Task: estimate the scalar-relativistic PBE0 result for a two-atom system of uncharged He and Hg in free space (lowest electronic state found, relative to the separated-atom limit) (remark: not checked against measurements).
Answer: potential energy of interaction with the atoms 2.4 Å apart 0.275 eV, potential energy of interaction with the atoms 2.6 Å apart 0.146 eV, potential energy of interaction with the atoms 2.8 Å apart 0.074 eV and potential energy of interaction with the atoms 3 Å apart 0.035 eV

Q: What does scalar-relativistic MP2 give for a two-atom system of uncharged He and Bi in free space (lowest electronic state found, relative to the separated-atom limit) (remark: not checked against measurements; lacks spin-orbit coupling, which matters here)?
A: The potential energy of interaction with the atoms 2 Å apart is 1.577 eV, the potential energy of interaction with the atoms 2.2 Å apart is 0.898 eV, the potential energy of interaction with the atoms 2.4 Å apart is 0.508 eV, the potential energy of interaction with the atoms 2.6 Å apart is 0.285 eV, the potential energy of interaction with the atoms 2.8 Å apart is 0.158 eV and the potential energy of interaction with the atoms 3 Å apart is 0.085 eV.

Q: What does scalar-relativistic r2SCAN give for a two-atom system of uncharged F and Te in free space (lowest electronic state found, relative to the separated-atom limit) (remark: not checked against measurements)?
A: The potential energy of interaction with the atoms 0.5 Å apart is 924.1 eV, the potential energy of interaction with the atoms 0.6 Å apart is 521.7 eV, the potential energy of interaction with the atoms 0.7 Å apart is 314.1 eV, the potential energy of interaction with the atoms 0.8 Å apart is 197.7 eV, the potential energy of interaction with the atoms 0.9 Å apart is 124.5 eV and the potential energy of interaction with the atoms 1 Å apart is 74.83 eV.

Task: estimate the scalar-relativistic Hartree-Fock result for a two-atom system of uncharged Pd and La in free space (lowest electronic state found, relative to the separated-atom limit) (remark: not checked against measurements).
Answer: potential energy of interaction with the atoms 1.4 Å apart 40.69 eV, potential energy of interaction with the atoms 1.5 Å apart 25.21 eV, potential energy of interaction with the atoms 1.6 Å apart 15.36 eV, potential energy of interaction with the atoms 1.8 Å apart 5.280 eV, potential energy of interaction with the atoms 2 Å apart 1.368 eV and potential energy of interaction with the atoms 2.2 Å apart -0.135 eV

Task: estimate the scalar-relativistic CCSD(T) result for a two-atom system of uncharged Nb and Xe in free space (lowest electronic state found, relative to the separated-atom limit) (remark: not checked against measurements).
Answer: potential energy of interaction with the atoms 0.35 Å apart 8532.6 eV, potential energy of interaction with the atoms 0.4 Å apart 5868.5 eV, potential energy of interaction with the atoms 0.45 Å apart 4225.9 eV, potential energy of interaction with the atoms 0.5 Å apart 3148.6 eV, potential energy of interaction with the atoms 0.6 Å apart 1817.9 eV and potential energy of interaction with the atoms 0.7 Å apart 1060.5 eV

Task: estimate the scalar-relativistic MP2 result for an isolated pair of neutral F and Sn atoms (lowest electronic state found, relative to the separate atoms) (remark: not checked against measurements).
Answer: potential energy of interaction with the atoms 0.2 Å apart 8320.5 eV, potential energy of interaction with the atoms 0.25 Å apart 5122.7 eV, potential energy of interaction with the atoms 0.3 Å apart 3363.3 eV, potential energy of interaction with the atoms 0.35 Å apart 2337.9 eV, potential energy of interaction with the atoms 0.4 Å apart 1686.2 eV and potential energy of interaction with the atoms 0.45 Å apart 1229.1 eV

Task: estimate the scalar-relativistic LDA result for a two-atom system of uncharged Co and Kr in free space (lowest electronic state found, relative to the separated-atom limit) (remark: not checked against measurements).
Answer: potential energy of interaction with the atoms 1.2 Å apart 40.72 eV, potential energy of interaction with the atoms 1.3 Å apart 25.63 eV, potential energy of interaction with the atoms 1.4 Å apart 15.96 eV, potential energy of interaction with the atoms 1.5 Å apart 9.593 eV, potential energy of interaction with the atoms 1.6 Å apart 5.575 eV and potential energy of interaction with the atoms 1.8 Å apart 1.617 eV

Task: estimate the scalar-relativistic PBE0 result for an isolated pair of neutral Ti atoms (lowest electronic state found, relative to the separate atoms) (remark: not checked against measurements).
Answer: potential energy of interaction with the atoms 0.5 Å apart 940.4 eV, potential energy of interaction with the atoms 0.6 Å apart 535.4 eV, potential energy of interaction with the atoms 0.7 Å apart 291.3 eV, potential energy of interaction with the atoms 0.8 Å apart 167.5 eV, potential energy of interaction with the atoms 0.9 Å apart 104.6 eV and potential energy of interaction with the atoms 1 Å apart 63.69 eV

Task: estimate the scalar-relativistic PBE0 result for a two-atom system of uncharged B and Ba in free space (lowest electronic state found, relative to the separated-atom limit) (remark: not checked against measurements).
Answer: potential energy of interaction with the atoms 0.15 Å apart 9148.6 eV, potential energy of interaction with the atoms 0.2 Å apart 5304.7 eV, potential energy of interaction with the atoms 0.25 Å apart 3292.0 eV, potential energy of interaction with the atoms 0.3 Å apart 2170.4 eV, potential energy of interaction with the atoms 0.35 Å apart 1512.6 eV and potential energy of interaction with the atoms 0.4 Å apart 1098.8 eV

Task: estimate the scalar-relativistic r2SCAN result for a two-atom system of uncharged B and Au in free space (lowest electronic state found, relative to the separated-atom limit) (remark: not checked against measurements).
Answer: potential energy of interaction with the atoms 0.2 Å apart 6268.2 eV, potential energy of interaction with the atoms 0.25 Å apart 3860.5 eV, potential energy of interaction with the atoms 0.3 Å apart 2537.0 eV, potential energy of interaction with the atoms 0.35 Å apart 1722.3 eV, potential energy of interaction with the atoms 0.4 Å apart 1200.4 eV and potential energy of interaction with the atoms 0.45 Å apart 860.1 eV

Task: estimate the scalar-relativistic CCSD(T) result for a two-atom system of uncharged H and Xe in free space (lowest electronic state found, relative to the separated-atom limit) (remark: not checked against measurements).
Answer: potential energy of interaction with the atoms 0.25 Å apart 720.6 eV, potential energy of interaction with the atoms 0.3 Å apart 486.3 eV, potential energy of interaction with the atoms 0.35 Å apart 339.0 eV, potential energy of interaction with the atoms 0.4 Å apart 244.4 eV, potential energy of interaction with the atoms 0.45 Å apart 181.9 eV and potential energy of interaction with the atoms 0.5 Å apart 139.1 eV

Task: estimate the scalar-relativistic Hartree-Fock result for a two-atom system of uncharged Pd and Ag in free space (lowest electronic state found, relative to the separated-atom limit) (remark: not checked against measurements).
Answer: potential energy of interaction with the atoms 1.4 Å apart 43.56 eV, potential energy of interaction with the atoms 1.5 Å apart 28.92 eV, potential energy of interaction with the atoms 1.6 Å apart 18.86 eV, potential energy of interaction with the atoms 1.8 Å apart 7.854 eV, potential energy of interaction with the atoms 2 Å apart 2.996 eV and potential energy of interaction with the atoms 2.2 Å apart 0.849 eV

Task: estimate the scalar-relativistic r2SCAN result for a two-atom system of uncharged Cs and Tl in free space (lowest electronic state found, relative to the separated-atom limit) (remark: not checked against measurements; lacks spin-orbit coupling, which matters here).
Answer: potential energy of interaction with the atoms 2 Å apart 9.341 eV, potential energy of interaction with the atoms 2.2 Å apart 4.567 eV, potential energy of interaction with the atoms 2.4 Å apart 2.026 eV, potential energy of interaction with the atoms 2.6 Å apart 0.676 eV, potential energy of interaction with the atoms 2.8 Å apart -0.016 eV and potential energy of interaction with the atoms 3 Å apart -0.336 eV

Q: What does scalar-relativistic Hartree-Fock give for a two-atom system of uncharged Al and Bi in free space (lowest electronic state found, relative to the separated-atom limit) (remark: not checked against measurements; lacks spin-orbit coupling, which matters here)?
A: The potential energy of interaction with the atoms 1.6 Å apart is 14.05 eV, the potential energy of interaction with the atoms 1.8 Å apart is 6.734 eV, the potential energy of interaction with the atoms 2 Å apart is 2.886 eV, the potential energy of interaction with the atoms 2.2 Å apart is 0.861 eV and the potential energy of interaction with the atoms 2.4 Å apart is 0.025 eV.

Q: What does scalar-relativistic CCSD(T) give for an isolated pair of neutral As and Y atoms (lowest electronic state found, relative to the separate atoms) (remark: not checked against measurements; less sure, as one determinant describes the pair poorly)?
A: The potential energy of interaction with the atoms 1.4 Å apart is 31.24 eV.

Q: What does scalar-relativistic ωB97M-V give for a two-atom system of uncharged B and Tc in free space (lowest electronic state found, relative to the separated-atom limit) (remark: not checked against measurements)?
A: The potential energy of interaction with the atoms 0.4 Å apart is 869.0 eV, the potential energy of interaction with the atoms 0.45 Å apart is 626.3 eV, the potential energy of interaction with the atoms 0.5 Å apart is 462.8 eV, the potential energy of interaction with the atoms 0.6 Å apart is 266.2 eV, the potential energy of interaction with the atoms 0.7 Å apart is 156.6 eV and the potential energy of interaction with the atoms 0.8 Å apart is 91.69 eV.